Within DFT (r2SCAN), tetragonal Ca2IrPd3Si4 [P-4m2] is found to have a mean Bader basin volume (Ca) of 12.9 Å³, a mean Bader basin volume (Ir) of 23.7 Å³, a mean Bader basin volume (Pd) of 20.9 Å³ and a mean Bader basin volume (Si) of 14.7 Å³.
Within r²SCAN+rVV10, monoclinic Rb2LiRuBr6 [C2/m] is found to have an energy above hull of 1 meV/atom, a cohesive energy of 3.22 eV/atom and a density of 4.37 g/cm³.
Within DFT (r2SCAN), Ba2Ca3Ga2 [C2/m] is found to have a resistivity times mean free path along worst axis of 235 ×10⁻¹⁶ Ω m².
orthorhombic LuPt2Si [Pnma] was studied in DFT (r2SCAN), where its electrons per atom (filled shells, Lu 5d) equals 2.2, its band centre from the Fermi level (filled shells, Lu 5d) equals -3.48 eV, its electrons per atom (filled shells, Lu 4f) equals 14, its band centre from the Fermi level (filled shells, Lu 4f) equals -4.92 eV, its electrons per atom (filled shells, Pt 5d) equals 9.0 and its band centre from the Fermi level (filled shells, Pt 5d) equals -4.02 eV.
Within r²SCAN+rVV10, Rb2CdSnTe4 [I-42m] is found to have an electron effective mass of 0.36 electron masses.
Within r²SCAN shifted to the HSE06 gap, triclinic Rb2SiP4O13 [P-1] is found to have a refractive index at long wavelengths of 1.56, an electronic permittivity of 2.42, a refractive index at 589 nm of 1.57, a birefringence at long wavelengths of 0.020, a birefringence at 589 nm of 0.021 and a Abbe number of 88.
Within DFT (r2SCAN), La2RhGa8 [P4/mmm] is found to have a plasma frequency of 4.68 eV, a rms Fermi velocity of 7.10 ×10⁵ m/s, a resistivity times mean free path of 16.7 ×10⁻¹⁶ Ω m², a lowest plasma frequency of 2.94 eV, a highest plasma frequency of 5.34 eV and a resistivity times mean free path along best axis of 13.0 ×10⁻¹⁶ Ω m².
orthorhombic TlSCN [Pbcm] was studied in DFT (r2SCAN), where its bulk over shear modulus equals 2.40, its longitudinal sound speed equals 2.56 km/s, its transverse sound speed equals 1.33 km/s, its mean sound speed equals 1.49 km/s, its Debye temperature equals 158 K and its minimum lattice thermal conductivity equals 0.37 W/(m K).
monoclinic Ca2MgSn3Te6 [C2/m] was studied in r²SCAN+rVV10 shifted to the HSE06 gap, where its refractive index at long wavelengths equals 3.50, its electronic permittivity equals 12.3, its refractive index at 589 nm equals 4.57, its birefringence at long wavelengths equals 0.066, its birefringence at 589 nm equals 0.337 and its onset of direct absorption at 1 per μm equals 1.57 eV.
rhombohedral HgScBr3 [R-3] was studied in r²SCAN+rVV10, where its volume equals 34.5 Å³ per atom.
orthorhombic K2WSe4 [Pnma] was studied in r²SCAN+rVV10, where its electron effective mass equals 0.91 electron masses.
Within DFT (r2SCAN), Ca2PtZn3 [P63/mmc] is found to have a colour CIELAB (L*) of 82, a colour CIELAB (a*) of -3, a colour CIELAB (b*) of 3 and a colour CIELAB (C*) of 4.
Within r²SCAN+U, triclinic AlW3O8 [P-1] is found to have a volume of 10.7 Å³ per atom.
Within r²SCAN+rVV10, PbYInBr6 [P-31c] is found to have a mean Bader charge (Pb) of 1.21 e, a mean Bader charge (Y) of 2.09 e, a mean Bader charge (In) of 0.78 e and a mean Bader charge (Br) of -0.68 e.
Tl2MoO2F4 [Ama2] was studied in DFT (r2SCAN), where its energy above hull equals 0.0 meV/atom, its cohesive energy equals 4.38 eV/atom, its density equals 6.72 g/cm³ and its formation energy with spin-orbit coupling equals -2.229 eV/atom.
Within r²SCAN+U, β1-K2UF6 is found to have a bulk over shear modulus of 2.21, a longitudinal sound speed of 4.03 km/s, a transverse sound speed of 2.14 km/s, a mean sound speed of 2.39 km/s, a Debye temperature of 286 K and a minimum lattice thermal conductivity of 0.75 W/(m K).